- W2TaTi (space group Cmm2), (010) facet, slab thickness = 6.9 Å: DFT (PBE) E_surf 2.67 J/m²
- alpha-Zr (space group P63/mmc), (0001) facet, slab thickness = 7.7 Å: DFT (PBEsol) E_surf 1.77 J/m² [expt.: Zr (α (hcp), P63/mmc): mean surface energy = 1.9 J/m²]
- B2NP (space group R3m), (11-20) surface, 7.3 Å film: DFT (PBEsol) (remark: doubtful: it includes the strain energy of another functional's geometry) E_surf 0.75 J/m²
- B2 RuAl (space group Pm-3m), (110) surface, 6.3 Å film: DFT (PBE) (remark: doubtful: it includes the strain energy of another functional's geometry) E_surf 2.17 J/m²
- ZnNiTe2 (space group P-3m1), (10-10) surface, 14.6 Å film: DFT (PBE) (remark: doubtful: it includes the strain energy of another functional's geometry) E_surf 0.17 J/m²
- NiCuAl (space group Cm), (010) surface, 8.2 Å film: r2SCAN meta-GGA (remark: doubtful: it includes the strain energy of another functional's geometry) E_surf 1.89 J/m²
- AlInO3 (space group P63/mmc), (10-10) facet, slab thickness = 5.6 Å: SevenNet-0 (machine-learned potential) E_surf 0.72 J/m²
- NiTaSi (space group F-43m), (110) facet, slab thickness = 4.0 Å: WC (remark: doubtful: it includes the strain energy of another functional's geometry) E_surf 2.47 J/m²
- FeCoNi (space group I4mm), (100) surface, 3.7 Å film: DFT (PBE) E_surf 2.32 J/m²
- LaRhGe3 (space group I4mm), (100) surface, 4.4 Å film: DFT-LDA (remark: doubtful: it includes the strain energy of another functional's geometry) E_surf 1.30 J/m²
- Mo (space group Im-3m), (110) surface, 6.7 Å film: DFT-LDA (remark: doubtful: it includes the strain energy of another functional's geometry) E_surf 3.45 J/m² [expt.: Mo (bcc, Im-3m): mean surface energy = 2.2 J/m²]
- HfZrO4 (space group Pmmn), (100) surface, 7.1 Å film: BLYP (remark: doubtful: it includes the strain energy of another functional's geometry) E_surf 0.83 J/m²